wurtzite gallium monoarsenide (#186) by HSE06 hybrid DFT → calculated bandgap energy 1.4 eV [observed: GaAs (phase not stated): band gap 1.42 eV (298 K, direct, high purity)]
trigonal Al2Rb2Sb2O7 (#164) by r2SCAN+rVV10 → calculated bandgap energy 3.9 eV
orthorhombic CdPbO3 (#62) by r2SCAN meta-GGA → calculated bandgap energy 0.2 eV
tetragonal W2NaO6 (#123) by HSE06 hybrid DFT → calculated bandgap energy 0.0 eV
rhombohedral VNbFe2O6 (#146) by r2SCAN meta-GGA → calculated bandgap energy 0.1 eV
orthorhombic BeRbF3 (#19) by HSE06 hybrid DFT → calculated bandgap energy 9.1 eV
tetragonal LiBF4 (lithium borofluoride) (#82) by PBE0 → calculated bandgap energy 11.0 eV
rhombohedral HoSI (#166) by DFT (PBE) (remark: 4f levels left out) → calculated bandgap energy 2.7 eV
orthorhombic BiLi2K (#59) by HSE06 hybrid DFT → calculated bandgap energy 0.8 eV
triclinic Si3H4N2Cl6 (#1) by r2SCAN+D4 → calculated bandgap energy 6.0 eV
orthorhombic MoVMgO4 (#20) by r2SCAN+U → calculated bandgap energy 1.3 eV
tetragonal AlOCl (aluminum oxide chloride) (#137) by DD-r2SCANH → calculated bandgap energy 8.5 eV